Simulation summary

At the ωB97M-V//ωB97X-D3(BJ) level, gaseous TiCl2(NMe2)2 (name: dichlorobis(dimethylamido)titanium) shows an E(cation, optimized) − E(cation, neutral geometry) of -0.67 eV and an energy of the optimised anion relative to the vertically formed anion of -0.64 eV.